With DFT-r2SCAN, we obtain for half-Heusler GdPdBi a largest local moment of 7.07 μB, a saturation magnetization of 0.00 T and an energy advantage of parallel spin alignment over the best alternative arrangement of -9 meV per magnetic atom.

With r2SCAN+rVV10, we obtain for Ba3MnO4 in No. 31 a largest local moment of 3.88 μB, a saturation magnetization of 0.00 T and an energy advantage of parallel spin alignment over the best alternative arrangement of -13 meV per magnetic atom.

Calculations on Cr2VO6 in No. 8 with r2SCAN+U yield a largest local moment of 2.14 μB, a saturation magnetization of 0.67 T and a magnitude of the spin polarisation of the Fermi-level density of states of 100 %.

Calculations on Zr2Ti2O7 in No. 2 with DFT-r2SCAN yield a largest local moment of 0.61 μB, a saturation magnetization of 0.00 T and an energy advantage of parallel spin alignment over the best alternative arrangement of -20 meV per magnetic atom.

Calculations on Ni2Al2O5 in No. 12 with r2SCAN+U yield a largest local moment of 1.66 μB, a saturation magnetization of 0.00 T and an energy advantage of parallel spin alignment over the best alternative arrangement of -48 meV per magnetic atom.

With DFT-PBE, we obtain for Cs3CuO3 in P-62m a largest local moment of 0.70 μB, a saturation magnetization of 0.00 T and an energy advantage of parallel spin alignment over the best alternative arrangement of -4 meV per magnetic atom.

Calculations on Rb3Mo2HBr8 in No. 8 with r2SCAN+U+rVV10 yield a largest local moment of 1.39 μB and a saturation magnetization of 0.00 T.

With DFT-HSE06, we obtain for LiNi3Si2O8 in C2/m a largest local moment of 1.67 μB, a saturation magnetization of 0.46 T and an energy advantage of parallel spin alignment over the best alternative arrangement of 2 meV per magnetic atom.

With DFT-r2SCAN, we obtain for TiMnFeAl in No. 216 a largest local moment of 3.27 μB, a saturation magnetization of 0.87 T, a magnitude of the spin polarisation of the Fermi-level density of states of 15 % and an energy advantage of parallel spin alignment over the best alternative arrangement of 64 meV per magnetic atom.

Calculations on NaMnO(PO4) in No. 15 with DFT-r2SCAN yield a largest local moment of 2.25 μB, a saturation magnetization of 0.00 T and an energy advantage of parallel spin alignment over the best alternative arrangement of -81 meV per magnetic atom.

Calculations on Ca2CoFeO6 in No. 14 with r2SCAN+U yield a largest local moment of 3.10 μB, a saturation magnetization of 0.77 T, a magnitude of the spin polarisation of the Fermi-level density of states of 100 % and an energy advantage of parallel spin alignment over the best alternative arrangement of 37 meV per magnetic atom.

With r2SCAN+rVV10, we obtain for Cs2CoO2 in No. 139 a largest local moment of 2.20 μB, a saturation magnetization of 0.00 T and an energy advantage of parallel spin alignment over the best alternative arrangement of -1 meV per magnetic atom.

Calculations on CsWMoCl7 in No. 4 with r2SCAN+U+rVV10 yield a largest local moment of 2.03 μB and a saturation magnetization of 0.00 T.

With r2SCAN+rVV10, we obtain for CrMnP8 in No. 1 a largest local moment of 1.15 μB, a saturation magnetization of 0.08 T, a magnitude of the spin polarisation of the Fermi-level density of states of 100 % and an energy advantage of parallel spin alignment over the best alternative arrangement of 19.3 meV per magnetic atom.

With DFT-r2SCAN, we obtain for FeCoB in No. 127 a largest local moment of 2.47 μB, a saturation magnetization of 1.64 T, a magnitude of the spin polarisation of the Fermi-level density of states of 70 % and an energy advantage of parallel spin alignment over the best alternative arrangement of 117 meV per magnetic atom.

With r2SCAN+U, we obtain for Li4Fe3CrO8 in No. 166 a largest local moment of 3.99 μB, a saturation magnetization of 0.97 T and an energy advantage of parallel spin alignment over the best alternative arrangement of -34 meV per magnetic atom.